Calculated properties

Ni2Al9 (space group P21/c, monoclinic), substitutional mercury impurity at the aluminum site (Hg_{Al}) (site 5 of 5), 1 of 36 replaced / MS1 (remark: doubtful: it includes the strain energy of another functional's geometry) / substitution energy 0.55 eV
Pd2Ga2Al(10-10) slab (space group P-3m1, trigonal), 11.0 Å thick / optPBE-vdW (remark: doubtful: it includes the strain energy of another functional's geometry) / surface energy 1.35 J/m²
PdSn (space group P63/mmc), (11-20) surface, 6.1 Å film / SevenNet-l3i5 (machine-learned potential) / surface energy 0.71 J/m²
Mg2ScTi3S8 (space group R-3m, rhombohedral), substitutional nitrogen impurity at the sulfur site (N_{S}) (next to 1 Mg and 3 Ti), 1 of 16 replaced / SevenNet-l3i5 (machine-learned potential) / substitution energy 0.69 eV
FrAu3Se2 (space group C2/m, monoclinic) / PET-MAD-S 1.6 (machine-learned potential) / bulk modulus 12 GPa
CaPtGeSi2(100) slab (space group I4mm, tetragonal), 12.8 Å thick / DFT-LDA / work function 4.32 eV
Sc4GaC2Bi(11-20) slab (space group P-6m2, hexagonal), 6.7 Å thick / r2SCAN+D3(BJ) / work function 2.99 eV
W2Mo9 (space group C2/m, monoclinic) / SevenNet-l3i5 (machine-learned potential) / volume 16.0 Å³ per atom
HfCoAl2(001) slab (space group Cmcm, orthorhombic), 16.5 Å thick / HSE / density of states within about 0.2 eV of the Fermi level 0.262 states/eV per atom
Hf2ZrTiSe8 (space group P2, monoclinic), sheet, 1-layer / HSE06+D3 / ionization potential 5.94 eV
Ba2Ti2O5 (space group P4/mmm, tetragonal), neutral barium antisite on the titanium site (Ba_{Ti}), 36-atom cell, chemical potentials of the pure elements / GGA-PBEsol / defect formation energy 2.21 eV
La2Cu2O5 (space group Pbam), Y substituting for La, 1 in 8 / AM05 (remark: doubtful: it includes the strain energy of another functional's geometry) / substitution energy 0.16 eV